DFT results

1. Ti segregated at the Σ9 (114)[1-10] symmetric tilt grain boundary in bcc Mo, solute on the Mo site 1.9 Å away from the interface plane, boundary area of 0.84 nm² per solute atom: DFT (r2SCAN) (remark: this method missed its lab check) segregation energy ΔE_seg from a bulk Mo substitutional site (negative if bound) 0.24 eV